Calculated properties

Within r2SCAN, a (110) slab of tetragonal In3ZnSr4 [P4/mmm, tetragonal] (In3ZnSr4 termination above In3ZnSr4) is found to have an outward displacement of the outermost Zn atoms relative to the slab centre of -0.27 Å and an outward displacement of the outermost In atoms relative to the slab centre of -0.13 Å.

Within r²SCAN with HSE06 band edges, a vacancy on the O sublattice in monoclinic SrBa5O6 [C2/m, monoclinic] (site 8j at 0.24 0.34 0.74) (remark: further charges may be stable) is found to have an unpaired-electron count n_unp at a net charge of +2 of 0.00 and an unpaired-electron count n_unp at a net charge of +1 of 1.

Within r²SCAN with HSE06 band edges, a vacancy on the N sublattice in orthorhombic Ge2ON2 [Cmc21, orthorhombic] (in equilibrium with the phases into which the crystal would decompose) (remark: further charges may be stable) is found to have a ΔHf (EF = E_VBM + Eg/2) of 2.43 eV.

The (111) surface of Ca2Pd2Ge [Fdd2] (ending in half a plane of CaPd over Ca) was studied in r2SCAN, where its E_vac − EF equals 2.6 eV.

A C self-interstitial in 2H-SiC [P63mc, hexagonal] (in the growth that favours it most) was studied in r²SCAN with HSE06 band edges, where its ΔHf (EF = E_VBM + Eg/2) equals 6.34 eV.

La on the Ca site in double perovskite WMgCa2O6 was studied in r²SCAN with HSE06 band edges (remark: further charges may be stable), where its zero-phonon line for hole capture in charge state 0 equals 3.95 eV, its dFC (hole capture, initial charge state 0) equals 0.92 eV, its mean energy of the phonons coupled to hole capture by a centre of charge 0 equals 81 meV, its lower bound on the Huang–Rhys factor S for hole capture in charge state 0 equals 11.5, its classical hole capture barrier (q = 0) equals 2.48 eV and its Eem (radiative h⁺ capture, initial charge 0) equals 3.03 eV.

Within HSE06, the (0001) surface of Ba5Ta4O15 [P-3m1] (ending in Ba over 3 O, from the bulk band edges) is found to have an ionization potential (IP) of 5.8 eV.

Ti on the Al site in α-AlCaF5 was studied in r²SCAN with HSE06 band edges, where its unpaired-electron count n_unp at a net charge of +1 equals 0.00, its unpaired-electron count n_unp at a net charge of 0 equals 1 and its unpaired-electron count n_unp at a net charge of -1 equals 2.